DFT results

1. cubic Cs<sub>2</sub>AgSbBr<sub>6</sub>: PET-MAD-S 1.6+D3(BJ) (machine-learned potential) formation energy -1.42 eV per atom
2. orthorhombic calcium manganese oxide (Ca<sub>2</sub>Mn<sub>2</sub>O<sub>5</sub>) in Pbam: r2SCAN (remark: not the ground state) formation energy -2.63 eV per atom
3. tetragonal titanium oxide (Ti<sub>4</sub>O<sub>5</sub>) in I4/m: LDA (remark: doubtful: it includes the strain energy of another functional's geometry) formation energy -3.14 eV per atom
4. Ta2Nb2V3N7 in C2/m: optB88-vdW (remark: doubtful: it includes the strain energy of another functional's geometry) formation energy -1.36 eV per atom
5. orthorhombic Al1 As1 Ga1 N1 in Pmm2: revPBE (remark: doubtful: it includes the strain energy of another functional's geometry) formation energy -0.25 eV per atom
6. hexagonal intermetallic YCuAl in P-62m: PBEsol formation energy -0.47 eV per atom
7. cubic barium zirconium lead oxide (Ba<sub>2</sub>ZrPbO<sub>6</sub>) in Fm-3m: LAK (remark: doubtful: it includes the strain energy of another functional's geometry) formation energy -2.83 eV per atom
8. La7Co3 in P63mc: optB86b-vdW (remark: doubtful: it includes the strain energy of another functional's geometry) formation energy -0.12 eV per atom
9. LaLuAl2O6 in Imm2: LDA formation energy -3.77 eV per atom
10. orthorhombic vanadium tungsten oxide (VWO<sub>5</sub>) in Pmm2: r2SCAN (remark: doubtful: it includes the strain energy of another functional's geometry) formation energy -2.34 eV per atom
11. Hf2ZrGeO8 in C2/m: PBEsol formation energy -2.96 eV per atom
12. trigonal ordered Sn<sub>0.125</sub>Si<sub>0.375</sub>Ge<sub>0.5</sub> in P3m1: PET-MAD-S 1.6 (machine-learned potential) formation energy 0.07 eV per atom
13. monoclinic Ge3 Se2 Sn1 Te2 in Pm: LDA (remark: doubtful: it includes the strain energy of another functional's geometry) formation energy -0.15 eV per atom
14. Hg4SSe2Te in Pm: PET-MAD-S 1.6 (machine-learned potential) formation energy -0.22 eV per atom
15. SnGaGe2 in Pmm2: PBEsol formation energy 0.12 eV per atom
16. tetragonal barium calcium hafnium oxide (Ba<sub>2</sub>CaHf<sub>3</sub>O<sub>9</sub>) in P4/mmm: MACE-MPA-0 (machine-learned potential) formation energy -3.49 eV per atom
17. K6MnO4 in P63mc, spins ferromagnetic: vdW-DF-C09 (remark: doubtful: it includes the strain energy of another functional's geometry) formation energy -1.45 eV per atom
18. rhombohedral titanium hafnium tantalum silicide (Ti<sub>2</sub>HfTa<sub>2</sub>Si<sub>5</sub>) in R3m: PET-OMAD-S (machine-learned potential) formation energy -0.38 eV per atom
19. Ni3Pb2 in R-3m: PET-OMat-S (machine-learned potential) formation energy 0.11 eV per atom
20. Sn2GeC in P3m1: LDA formation energy 0.68 eV per atom
21. monoclinic ordered NiSi<sub>0.25</sub>Ge<sub>0.75</sub> in Cm: MACE-MPA-0 (machine-learned potential) formation energy -0.31 eV per atom
22. tetragonal ordered Hf<sub>0.75</sub>Zr<sub>0.25</sub>O<sub>2</sub> in P-4m2: LDA formation energy -3.96 eV per atom
23. tetragonal ordered Hf<sub>0.5</sub>Zr<sub>0.5</sub>B in P4/mmm: SevenNet-0 (machine-learned potential) formation energy -0.40 eV per atom
24. monoclinic tin tungsten selenide (SnWSe<sub>4</sub>) in P2/m: SCAN (remark: doubtful: it includes the strain energy of another functional's geometry) formation energy -0.22 eV per atom
25. Mg2CdZnSe4 in P4/mmm: PBEsol formation energy -0.83 eV per atom
26. orthorhombic Cl5 Cs2 I1 Pb1 Sn1 in Pmmm: PBE formation energy -1.42 eV per atom
27. trigonal ordered Ta<sub>0.5</sub>Nb<sub>0.5</sub>N in P-3m1: MACE-MPA-0 (machine-learned potential) formation energy -1.10 eV per atom
28. orthorhombic GeS in Pnma: rev-vdW-DF2 formation energy -0.39 eV per atom; vs expt.: formation enthalpy -69 kJ/mol (orthorhombic)
29. trigonal magnesium copper oxide (Mg<sub>2</sub>CuO<sub>3</sub>) in P-3m1: MACE-MPA-0 (machine-learned potential) formation energy -2.01 eV per atom
30. orthorhombic Bi2 N1 P1 Sr4 in Amm2: PBE formation energy -0.69 eV per atom
31. Zr6Co6CuZn16 in Fm-3m: PBE formation energy -0.21 eV per atom
32. Pt1 S1 Se1, isolated sheet: PET-OMat-S+D3(BJ) (machine-learned potential) formation energy -0.27 eV per atom